Simulation summary

When the (11-20) surface of theta-TaN in P-6m2 (7.3 Å film) is calculated with r2SCAN, the DOS within ~0.2 eV of E_F is 0.501 states/eV per atom.

When a gallium-for-aluminum substitution (Ga_Al) (site 2 of 3) in Al3In3N5P in #8 (1 in 9) is calculated with r2SCAN, the calculated energy of the lowest unoccupied state relative to the highest occupied state is 0.000 eV.

When P substituting for Te (6-fold site) in hexagonal Sb2Te in P-3m1 (1 in 12) is calculated with LDA (remark: doubtful: it includes the strain energy of another functional's geometry), the substitution energy E_sub is 0.88 eV.

We ran r2SCAN on Ga substituting for Ge in SnGe2As4 in P-42m (1 in 8) and found that its calculated largest energy gap near the Fermi level is 0.262 eV and its calculated energy of the lowest unoccupied state relative to the highest occupied state is 0.000 eV.

When a neutral Se vacancy (site 1 of 5) in Sn3Ge2Se10 in P-3m1 (45-atom cell) is calculated with rVV10, the mean outward relaxation of the nearest neighbours around the defect is 0.148 angstrom and the largest atomic shift in the host crystal is 0.149 angstrom.

We ran rVV10 on an iron-for-tungsten substitution (Fe_W) (site 2 of 3) in Se6TaTe2W3 in #25 (1 in 6) and found that its lattice parameter a is 3.463 angstrom, its lattice parameter b is 13.31 angstrom, its lattice constant c is 6.005 angstrom, its doped-site bond distance d_avg, averaged over the 6 nearest neighbours is 2.541 angstrom and its lattice volume change on a per-atom basis is -0.204 %.

We ran PBEsol on Al5AsN2PSb in #8 and found that its calculated energy gap is 0.00 eV.

When In4N5Sc in #8 is calculated with r2SCAN+D3(BJ)-ATM, the electron effective mass is 0.15 m0.

When Zn substituting for Cd (site 1 of 2) in Ba2Cd2Sb3 in C2/m (1 in 8) is calculated with PBEsol (remark: doubtful: it relaxed to a cell whose proportions differ from the given one's by over 8%), the DOS within ~0.4 eV of E_F is 0.084 states/eV per atom.

When the (100) facet of AsBaGaRh2 in #107 (4.2 Å film) is calculated with r2SCAN, the WF is 4.44 eV.

We ran PBEsol on the (11-20) facet of GeMgSb2 in #156 (8.9 Å film) and found that its γ_surf is 0.28 J/m^2.

When the (101) facet of As2Co2La in #139 (7.5 Å film) is calculated with PBEsol, the DOS within ~0.2 eV of E_F is 0.738 states/eV per atom and the highest spin moment of any atom is 0.000 Bohr magnetons.

We ran MS-PBEl on an indium-for-iridium substitution (In_Ir) in Cu3Au-type Ir3Ta (1 in 24) and found that its DOS within ~0.4 eV of E_F is 0.379 states/eV per atom.

We ran PBEsol on the (010) facet of LaMg2Pt in #63 (5.2 Å film) (remark: doubtful) and found that its DOS within ~0.2 eV of E_F is 0.787 states/eV per atom.

We ran PBEsol on Hf substituting for V (site 2 of 4) in V3S5 in P-1 (1 in 12) and found that its lattice parameter a is 5.616 angstrom, its lattice parameter b is 6.624 angstrom, its lattice constant c is 7.886 angstrom, its doped-site bond distance d_avg, averaged over the 6 nearest neighbours is 2.464 angstrom and its lattice volume change on a per-atom basis is 2.469 %.

When Ag4Cl6LiNa in #65 is calculated with PET-OMat-S+D3(BJ) (machine-learned potential), the aggregate shear-wave velocity V_S is 1.545 km/s and the Debye temperature from elastic wave velocities is 190.0 K.

We ran PBEsol on HfMoN6Ti4 in #12 and found that its Debye temperature from elastic wave velocities is 745.4 K.

When Ag2Mg4Pd in #166 is calculated with HISS, the DOS within ~0.4 eV of E_F is 0.279 states/eV per atom.

We ran PBEsol on Ti substituting for Zr in ZrCu2Ga in P63/mmc (1 in 8) and found that its substitution energy E_sub is 0.59 eV.

When a lithium-for-germanium substitution (Li_Ge) in Br4GeSr in #5 (1 in 6) is calculated with HSE06, the calculated largest energy gap near the Fermi level is 2.753 eV, the calculated energy of the lowest unoccupied state relative to the highest occupied state is 0.818 eV, the cell spin magnetic moment is 1 Bohr magnetons and the highest spin moment of any atom is 0.235 Bohr magnetons.

When Mg5S6Sr in #12 is calculated with LDA, the electron effective mass is 0.42 m0.

We ran r2SCAN on a neutral aluminum vacancy defect (Vac_Al) in AlIn5 in #65 (36-atom cell, Al-rich) (remark: doubtful: the cells may differ in a second way, such as a distortion that only some of them made, so their differences needn't come from the stated change) and found that its defect formation energy is -0.54 eV.

We ran r2SCAN on the (001) facet of Mg4O5V in #87 (8.5 Å film) (remark: not the ground state) and found that its ionization energy is 1.85 eV.

When CoCrRh2 in #139 is calculated with PBEsol (remark: doubtful), the formation energy per atom is -0.03 eV per atom.